Crystal & System & Functional & Remark & QCC C_Q for In-115 [MHz] \\
\hline
InGaZnO4 (amorphous) & In atom (bonded to 6 O; 3.92 Å from the defect) at an O vacancy holding two H (charge +2; as one H on metal and a hydroxyl; the missing O was bonded to 1 In and 2 Ga; nearest metals Ga at 1.9 Å, Ga at 2.1 Å, In at 2.3 Å, Zn at 2.9 Å and Zn at 3.1 Å) & HSE06 on r2SCAN geometries & such values missed their lab check, which had only other elements; a learned potential made the glass; includes a lasting rearrangement of the glass; the sign means little, as η is near 1 & 127 \\